- LuRh3H (Pm-3m, #221): r²SCAN formation energy per atom -0.57 eV atom⁻¹
- Ca2Al2(B2O5)(BO3)2 (P-1, #2): r²SCAN formation energy per atom -2.95 eV atom⁻¹